First-principles data

When rhombohedral BiAlO3 (R3c) (+4.5% shear strain between [1-100] and [11-20]) is calculated with DD-RSH-CAM, the calculated smallest direct gap is 4.465 eV.